Crystal  Symmetry  measured  Theory  Remark  Result
tetragonal Pd₅InSi (palladium indium silicide)  P4/mmm  -  r2SCAN  -  shear modulus 58.5 GPa; tensile modulus 157 GPa; ν 0.34; mass density 10.2 g/cc; bulk modulus 168 GPa; universal anisotropy 0.50
orthorhombic intermetallic Ta₆NbPd  Cmmm  -  r2SCAN  -  L* value 84; CIELAB a* (+ red, − green) 0.00; CIELAB b* 7; C* (CIELAB color) 7
orthorhombic intermetallic Au₄Al₃Sn  Pmm2  -  r2SCAN  -  mass density 11.3 g/cc
monoclinic CsLiBaP₂O₇  P2₁/c  -  r2SCAN  -  hole effective mass along the b axis 3.7 m_0; hole effective mass at 4° from the c axis 42 m_0
monoclinic intermetallic Ta₆Mo₂Rh  C2/m  -  r2SCAN  -  absorption cross section per unit volume of a small sphere in water from 400 to 700 nm 9.9 μm²/μm³; absorption cross section per unit volume of a small sphere in water from 700 to 1350 nm 3.5 μm²/μm³
tetragonal intermetallic SrPdZn₆  P4/mmm  -  r2SCAN  -  imaginary dielectric function ε2 (interband only) at 0.5 eV 68; imaginary dielectric function ε2 (interband only) at 0.75 eV 42; imaginary dielectric function ε2 (interband only) at 1 eV 35; imaginary dielectric function ε2 (interband only) at 1.25 eV 37; imaginary dielectric function ε2 (interband only) at 1.5 eV 35; imaginary dielectric function ε2 (interband only) at 2 eV 11
monoclinic Tl₂USnTe₄ (thallium uranium tin telluride)  P2/m  -  HSE06  -  calculated minimum direct band gap 1.01 eV
tetragonal intermetallic Hf₄VBi₂  I4/mcm  -  r2SCAN  -  nearest-neighbour bond length d(Hf–V) 2.71 Å; nearest-neighbour bond length d(Hf–Bi) 3.05 Å
tetragonal intermetallic Y₃TiGa₁₂  P4/mmm  -  r2SCAN  -  shear modulus 38.6 GPa; tensile modulus 99.4 GPa; ν 0.29; mass density 6.57 g/cc; bulk modulus 78.2 GPa; universal anisotropy 0.03
monoclinic K₃La₂YS₆ (potassium lanthanum yttrium sulfide)  C2/m  -  r²SCAN+SOC  -  r²SCAN energy gap with spin-orbit interaction 2.86 eV
cubic tungsten(VI) oxide  Pm-3m  WO3 (phase not stated): Debye temperature 380 K (1 to 55 K, calorimetric, heat capacity)  r2SCAN  -  Pugh's ratio B/G 1.86; longitudinal elastic wave velocity (vl) 7.91 km/s; speed of sound (transverse waves) 4.43 km/s; average sound speed v_avg 4.93 km/s; θD 614 K; amorphous limit of the lattice thermal conductivity 1.6 W m⁻¹ K⁻¹
rhombohedral Na₂InAlF₆ (sodium indium aluminum fluoride)  R3  -  r2SCAN  -  CBM effective mass 0.91 m_0
trigonal Rb₃LiMn₂Cl₈ (rubidium lithium manganese chloride)  P-3m1  -  HSE06  -  calculated minimum direct band gap 5.39 eV
NbZn2Al  P4/mmm  -  r2SCAN  metallic, and in good metals electrons carry most of the heat  electronic thermal conductivity κe at 300 K estimated using the Wiedemann-Franz law 99 W m⁻¹ K⁻¹; Pugh's ratio B/G 1.48; longitudinal elastic wave velocity (vl) 6.14 km/s; speed of sound (transverse waves) 3.66 km/s; average sound speed v_avg 4.05 km/s; θD 489 K; amorphous limit of the lattice thermal conductivity 1.2 W m⁻¹ K⁻¹
MoFe4Rh  F-43m  -  r2SCAN  -  avg. Bader charge (Mo) 0.63 e; avg. Bader charge (Fe) 0.01 e; avg. Bader charge (Rh) -0.66 e
Ca7Pt4Sn13  P4/m  -  r2SCAN  -  intraband plasma frequency 2.58 eV; rms electron group velocity at EF 3.84 ×10⁵ m/s; ρ0λ product 30.8 ×10⁻¹⁶ Ω m²; ħω_p,min 1.97 eV; maximum plasma energy ħω_p 3.49 eV; ρ0λ along the best axis 17.8 ×10⁻¹⁶ Ω m²
orthorhombic Cs₄AtBr₃  Cmmm  -  r²SCAN+rVV10 shifted to the HSE06 gap  -  RI (long-wavelength limit) 1.67; optical dielectric constant 2.78; refractive index n (λ = 589 nm) 1.70; Δn(λ → ∞) 0.002; double refraction for 589 nm light 0.002; Abbe value 30
cubic Ba₂CrTaO₆ (barium chromium tantalum oxide)  Fm-3m  -  r²SCAN+U  -  magnitude of the spin contribution to the chromium magnetic moment in the presence of SOC 2.44 Bohr magnetons
orthorhombic NaRe₂O₂Cl₆  Immm  -  r²SCAN+rVV10  -  absorption cross section per unit volume of a small sphere in water from 400 to 700 nm 25 μm²/μm³; absorption cross section per unit volume of a small sphere in water from 700 to 1350 nm 1.7 μm²/μm³
tetragonal La₂TiPt₃Si₄ (lanthanum titanium platinum silicide)  P-4m2  -  r2SCAN  -  N_5d(EF) of La in states/(eV·La atom) 0.39; N_4f(EF) of La in states/(eV·La atom) 0.060; N_3d(EF) of Ti in states/(eV·Ti atom) 1.03; N_5d(EF) of Pt in states/(eV·Pt atom) 0.19; N_3p(EF) of Si in states/(eV·Si atom) 0.22
ScRuPtAl  F-43m  -  r2SCAN  -  N_3d(EF) of Sc in states/(eV·Sc atom) 0.082; N_4d(EF) of Ru in states/(eV·Ru atom) 0.13; N_5d(EF) of Pt in states/(eV·Pt atom) 0.049; N_3p(EF) of Al in states/(eV·Al atom) 0.036
tetragonal intermetallic Pd₂Cu  I4/mmm  -  r2SCAN  -  shear modulus 54.5 GPa; tensile modulus 148 GPa; ν 0.36; mass density 11.1 g/cc; bulk modulus 178 GPa; universal anisotropy 1.8
rhombohedral intermetallic Co₂Pd₃  R-3m  -  r2SCAN  -  Bader volume averaged over Co sites 11.5 Å³; Bader volume averaged over Pd sites 14.8 Å³
CuTa2S6  C2/m  -  r²SCAN+rVV10  -  avg. Bader charge (Cu) 0.59 e; avg. Bader charge (Ta) 2.10 e; avg. Bader charge (S) -0.80 e
Mg2NbVO6  R3  -  r²SCAN+U  -  ΘCW -6.6 K
orthorhombic Sr₂HgF₆ (strontium mercury fluoride)  Immm  -  r2SCAN  -  calculated band gap 3.65 eV
orthorhombic Na₃PoS₂  Ibam  -  r²SCAN+rVV10  -  worst-axis resistivity scaling figure of merit ρ0 × λ 249 ×10⁻¹⁶ Ω m²
monoclinic AgSnP₂Se₆  C2  -  r²SCAN+rVV10  -  ΔHf -0.21 eV per atom
orthorhombic GdY₃V₄O₁₆ (gadolinium yttrium vanadium oxide)  C222  -  r2SCAN  -  valence-band effective DOS at 300 K 3.7e+20 cm⁻³; E(VB) − E(VB−1) in the spin channel of the valence-band maximum 0.02 eV; energy distance to the opposite-spin VBM 0.00 eV
Fr2Rb3F6  C2/m  -  r2SCAN  -  magnitude of the spin contribution to the fluorine magnetic moment in the presence of SOC 0.13 Bohr magnetons; total spin moment (SOC included) 0.90 μB per formula unit
Na5NiO2S  P4/mmm  -  r2SCAN  -  total magnetic moment per atom 0.00 Bohr magnetons per atom
MgCdTeSe  Cc  -  HSE06  -  calculated minimum direct band gap 2.34 eV; calculated Eg (with SOC) 2.16 eV; calculated min. direct gap (incl. SOC) 2.16 eV